First-principles data

An O atom (bonded to 3 Ga at 1.85 to 1.97 Å) (the higher in coupling of 2 such) in amorphous GaZnO_x (Ga/Zn = 5/1) (no defects, quench #2) was studied in LAK on r2SCAN geometries (remark: such values missed their lab check; a learned potential made the glass), where its quadrupole coupling C_Q of ¹⁷O equals 5.62 MHz. An O atom (in CO; bonded to C) of reacted tricarbonyl(1,3-cyclohexadiene)ruthenium (split into C8H8O2Ru (on Mo and O) and CO (on Mo)) on (110) surface of molybdenum with a 2×1 superstructure of oxygen in threefold hollows at half-monolayer coverage (adsorbate coverage of 0.89 per nm²) was studied in r2SCAN ΔSCF on r2SCAN+rVV10 geometries (remark: its lab check passed, but had no case like this; other products may be lower), where its core-level O 1s binding energy (from the Fermi level, calibrated to one measured line) equals 531.28 eV. Within RPBE//r2SCAN+rVV10, the etch step (*Si)2Si(OH)2 + H2O(g) → (*Si)Si(OH)3 + *SiH (H2O breaking the Si-Si back bond; once the site has reacted with 1 H2O) on H/Si(111) at a coverage of one H on every top-layer Si atom (1.15 nm² surface cell) (remark: not checked against measurements) is found to have an adsorption energy before reaction (negative if bound) of -0.24 eV, a reaction energy (from the separated reactants to the product) of -0.20 eV and a reaction energy (from the separated reactants to the product, at the best site found) of -0.27 eV. gaseous NiFCl⁻ (doublet, anion of: chlorofluoronickel) was studied in ωB97X-D3(BJ), where its Ni-F distance equals 1.819 Å, its Ni-Cl distance equals 2.150 Å and its Cl-Ni-F angle equals 180 degrees. Within optB86b-vdW on r2SCAN geometries, vacancy-assisted Ru migration in Ta (Im-3m, no. 229) (occupying the Ta lattice site, associated with a missing Ta atom) (remark: the same calculation in r2SCAN missed its lab check on differences between solutes) is found to have an activation energy of diffusion with equilibrium vacancies of 4.75 eV and an activation energy of diffusion at a fixed vacancy concentration of 1.57 eV. Within DFT-PBEsol, polar orthorhombic (space group No. 29) Hf<sub>0.5</sub>Zr<sub>0.5</sub>O<sub>2</sub> with Ge on 6.25% of cation sites and uncompensated V_O on 3.12% of the O sublattice (fully relaxed (zero stress), one Hf<sub>15</sub>Zr<sub>15</sub>Ge<sub>2</sub>O<sub>62</sub> SQS realization, single ferroelectric domain, Voigt axes 1 ∥ long lattice vector and 3 ∥ P counted from fluorite) (remark: not checked against measurements) is found to have a piezoelectric constant d31 of -2.4 pm/V, a piezoelectric constant d32 of -3.0 pm/V, a piezoelectric constant d15 of -5.2 pm/V and a piezoelectric constant d24 of 8.7 pm/V. Within DFT-r2SCAN, Mo on Ga's site in zinc-blende GaP (F-43m) (charge -1) is found to have a distance from Mo to P (the 4 nearest P) of 2.33 Å and a stretching force constant between Mo and P (the 4 nearest P) of 10.3 eV/Å². Within ωB97M-V//ωB97X-D3(BJ), the gas-phase dissociative electron attachment e⁻ + AsH2(OtBu) → AsH2 + OtBu⁻ (remark: not checked against measurements) is found to have a thermochemical threshold energy at 0 K of 1.00 eV. Within RPBE on rescaled PBEsol geometries, the (4 3 -1) surface of MoSi2 (C11b structure, unreconstructed, vicinal to (110), third lowest-energy edge termination in PBEsol at midway chemical potentials, whose least coordinated atom is Mo with 5 neighbours, with 1 fewer Si atom per period than the crystal and its terraces would have) (remark: not checked against measurements) is found to have a work function of 3.75 eV. An In atom (bonded to 6 O at 2.08 to 2.53 Å) in amorphous In-Ga oxide (In:Ga = 3:1) (defect-free, quenched sample 1) was studied in r2SCAN with semicore states (remark: such values missed their lab check, which had only other elements; a learned potential made the glass), where its quadrupole coupling C_Q of ¹¹⁵In equals 283 MHz. Within r2SCAN+rVV10 on rescaled rev-vdW-DF2 geometries, outward C diffusion at the Si-terminated (112) surface of tetragonal WSi<sub>2</sub> (1.2 at./nm² of C, subsurface-to-surface migration between the most stable sites, starting depth up to 2.15 Å) (remark: not checked against measurements; a lower route may have been missed) is found to have an overall barrier (without zero-point energy) of 0.40 eV. Within DFT-HSE06, a Ga vacancy defect in GaAs (charge -1, spin 1, about C3v symmetry, nucleus: Ga with 4 As at 2.45 to 2.46 Å, 4.86 Å from the atom with the most spin, mean of 3 alike) (remark: probably depends on the cell's size; the isotropic part lacks core polarization) is found to have an isotropic ⁶⁹Ga hyperfine coupling a of -6.64 MHz and an axial ⁶⁹Ga hyperfine coupling b (A∥ = a + 2b) of -0.14 MHz. A vacancy of Zr in HfZrO4 (Pc) (polar orthorhombic phase, Hf and Zr in alternate (001) planes, charge -1, spin 1/2, about C1 symmetry, nucleus: Hf with 7 O at 2.05 to 2.32 Å, 4.18 Å from the atom with the most spin) was studied in DFT-HSE06 (remark: the state is in doubt; the isotropic part lacks core polarization), where its principal ¹⁷⁷Hf hyperfine value (smallest in size) equals 0.85 MHz, its principal ¹⁷⁷Hf hyperfine value (middle in size) equals 0.90 MHz and its principal ¹⁷⁷Hf hyperfine value (largest in size) equals 1.39 MHz. Within r2SCAN with semicore states, an In atom (bonded to 6 O at 2.07 to 2.38 Å) in amorphous InGaZnO4 (cooled at 3 K/ps) (defect-free, quenched sample 3) (remark: such values missed their lab check, which had only other elements; a learned potential made the glass) is found to have a quadrupole coupling C_Q of ¹¹⁵In of -119 MHz. polar orthorhombic (Pca21) ZrO2 with Sn on 12.5% of the cation sites (stress-free, one quasi-random Zr28Sn4O64 cell, uniform polarization reversal with oxygen crossing the cation planes, through Pbcm) was studied in HSE06 on r2SCAN+rVV10 geometries (remark: not checked against measurements), where its switching barrier equals 165.4 meV per formula unit. Within B2GP-PLYP-D3(BJ)//ωB97X-D3(BJ), gaseous SOF3 (name: trifluorooxosulfur) is found to have an adiabatic electron affinity of 4.33 eV. adsorbed CH<sub>3</sub>CH<sub>2</sub>CHCH<sub>2</sub> on Ru(10-15) was studied in rev-vdW-DF2, where its shortest bond from adsorbate C to surface Ru equals 2.13 Å, its shortest bond from adsorbate H to surface Ru equals 2.00 Å and its longest C-C bond length within the adsorbate equals 1.53 Å. AlH3(NMe3) adsorbed on hydroxylated α-Al2O3(0001), with 15.3 bridging OH per nm² (coverage 0.73 per nm², intact) was studied in RPBE-D3//r2SCAN+rVV10 (remark: not checked against measurements), where its adsorption energy (negative if bound) equals -1.03 eV. gaseous Ga2(C8H15N2)2(Me)4 (C8H15N2 has SMILES CC(C)(C)N=C1CCC[N-]1) (from the crystal with space group P21/c, 4 formula units per primitive cell, hypothetical packing copied from the Al analogue) was studied in rev-vdW-DF2, where its dipole moment equals 3.46 D, its mean Ga-N bond length equals 2.022 Å and its mean Ga-C bond length equals 1.991 Å. the reaction Ir(MeCp)(cod)* → Ir(MeCp)* + cod* on Ir(111) (cod: 1,5-cyclooctadiene) was studied in RPBE//rev-vdW-DF2 (remark: DFT didn't follow the whole path; the reactant is unbound in this method, so this means little), where its activation barrier from the adsorbed reactant equals 2.18 eV. a slab model of the antipolar orthorhombic Pbca HfO<sub>2</sub> (010) surface (free-standing, 6 cation layers) (indexing cell 10.0 × 5.2 × 5.0 Å, biaxial strain: -1.5%, adsorbates: none) was studied in one-shot HSE06 on r2SCAN+rVV10 orbitals and geometries (remark: this method missed its lab check; the k-mesh can miss a band edge), where its ionisation energy (from the bulk band edge, mean of both faces) equals 9.29 eV. Within transition-state theory on RPBE, a single Cu adatom on Co(0001) with Sb in a quarter of its top layer (remark: not checked against measurements; the added element's arrangement is assumed; the prefactor is assumed, and may be tenfold off) is found to have a rate per path of exchange with a surface atom (25 °C) of 0.068 s⁻¹, a rate per path of exchange with a surface atom (100 °C) of 34 s⁻¹, a rate per path of exchange with a surface atom (250 °C) of 40000 s⁻¹ and a rate per path of exchange with a surface atom (400 °C) of 2e+06 s⁻¹. P substituting for Ir at the Σ5 (310)[001] symmetric tilt grain boundary in IrAl with the CsCl structure (one Ir atom replaced by solute per 0.85 nm² of GB, 1.6 Å from the boundary plane) was studied in DFT-r2SCAN (remark: not checked against measurements), where its segregation energy from a substitutional site in bulk IrAl (negative if bound) equals -1.08 eV. Within CCSD(T)//ωB97X-D3(BJ), gaseous SiF3(SH) (name: trifluoro(sulfanyl)silane) (remark: not checked against measurements) is found to have a vertical ionization energy of 11.22 eV, an adiabatic ionization energy of 10.67 eV, an adiabatic electron affinity (the anion is in loosely held pieces) of 0.02 eV and an anion vertical detachment energy (the anion is in loosely held pieces) of 3.04 eV. A Zn atom (bonded to 3 O and 1 H; to 4 O without the defect; 1.74 Å from the defect) at an O vacancy holding two H (charge 0; as two H on metals; the missing O was bonded to 1 In, 1 Ga and 2 Zn; nearest metals Ga at 1.9 Å, Zn at 2.1 Å, Zn at 2.1 Å, In at 2.4 Å and Zn at 3.3 Å) in In-Ga-Zn oxide (amorphous, 2:1:3 metal atomic ratio) was studied in HSE06 on r2SCAN geometries (remark: such values missed their lab check; a learned potential made the glass), where its quadrupole coupling C_Q of ⁶⁷Zn equals 21.3 MHz. Within PBE0-D3(BJ)//ωB97X-D3(BJ), the gas-phase dipolar dissociation e⁻ + Ti(GeH<sub>3</sub>)Cl<sub>3</sub> → TiCl<sub>3</sub>⁻ + GeH<sub>3</sub>⁺ + e⁻ (remark: not checked against measurements) is found to have a thermochemical threshold energy at 0 K of 7.56 eV. Within rev-vdW-DF2//r2SCAN+rVV10, the reaction O-H* + SiH2(NEt2)2 → O-SiH(NEt2)2* + H2 (SiH2(NEt2)2 = bis(diethylamino)silane) on SiOCH, modeled as methylated amorphous SiO<sub>2</sub> with 2.8 Si-CH<sub>3</sub> and 1.4 OH per nm² (1.45 nm² supercell) (remark: not checked against measurements; one patch of a glass that a learned potential made; the slab may have a lower form) is found to have a reaction energy (from the separated reactants to the adsorbed products) of -1.77 eV, a reaction energy (from the separated reactants to the separated products) of -1.70 eV and a desorption energy of the gaseous product of 0.07 eV. the reaction SiH2Cl2* → SiHCl2* + H* on Si-terminated CoSi2(111) precovered with 6.3 CH2CHCH2 per nm² (surface cell area 1.12 nm²) was studied in rev-vdW-DF2 (remark: this method missed its lab check on clean surfaces' barriers; the surface itself rearranges; the search may have missed a lower arrangement of the layer; the barrier may be too low, as DFT didn't follow the whole path; a lower path may have been missed), where its activation barrier from the adsorbed reactant equals 2.06 eV and its energy of the transition state relative to the gas-phase reactant equals 1.63 eV. Within harmonic transition-state theory on r2SCAN+rVV10//rev-vdW-DF2, Al(CH<sub>3</sub>)<sub>2</sub>Cl<sub>2</sub>* → Al(CH<sub>3</sub>)Cl<sub>2</sub>* + CH<sub>3</sub>* on Al/Sc-terminated Al<sub>3</sub>Sc(111) (remark: the same calculation in rev-vdW-DF2 missed its lab check on barriers; a lower path, on which other bonds change too, may exist; only an estimate, as no saddle converged) is found to have a log10 of the forward rate constant in s⁻¹ (200 °C) of 2.7, a log10 of the forward rate constant in s⁻¹ (300 °C) of 4.1, a log10 of the forward rate constant in s⁻¹ (400 °C) of 5.2 and a log10 of the backward rate constant in s⁻¹ (300 °C, per site at unit coverages) of 1.5. Within CCSD(T)//ωB97X-D3(BJ), the gas-phase ion-pair formation e⁻ + GaCl2(NMe2) → GaCl(NMe2)⁺ + Cl⁻ + e⁻ (remark: not checked against measurements) is found to have a thermochemical threshold energy at 0 K of 8.09 eV. Experiment gives Ta2C (hexagonal) a formation enthalpy of -202.9 kJ/mol (298 K). Within RPBE on rescaled r2SCAN geometries, Ta2C (P-3m1) is found to have a formation energy of -0.65 eV/atom. Off-center O on the Al site in PtAl (P2<sub>1</sub>3, no. 198) was studied in PBEsol + defect scattering theory (remark: not checked against measurements; only the initial slope, as a whole at.% may add far less; spin-orbit coupling would change it), where its residual resistivity in the dilute limit equals 140 μΩ cm per at.%.